First-principles data

LDA on r2SCAN+rVV10 geometries run on free-standing ZrO2 slab (parent phase: monoclinic P21/c, orientation: (-101), cation layers: 8), NH3 uptake: 3 per 35 Å² per face (remark: not checked against measurements; sensitive to the arrangement of H) finished: absolute vacuum-level difference between the two surfaces = 0.01 eV
r2SCAN+rVV10 run on a free-standing (111) film of 4 cation layers cut from brookite (Pbca) TiO2, indexed on a 9.2 × 5.4 × 5.1 Å cell, with 4 HF taken up on each face per 74 Å² cell (remark: not checked against measurements; sensitive to the arrangement of H) finished: absolute vacuum-level difference between the two surfaces = 0.01 eV, ionization energy shift with respect to the bare film (referenced to the bulk band edge, average of both faces) = 0.52 eV
PBEsol on r2SCAN+rVV10 geometries run on free-standing Hf0.5Zr0.5O2 slab (parent phase: monoclinic P21/c, orientation: (-111), cation layers: 5), Hf and Zr on alternating planes, each surface covered with 4 HF per 44 Å² cell (remark: not checked against measurements; sensitive to the arrangement of H) finished: absolute vacuum-level difference between the two surfaces = 0.02 eV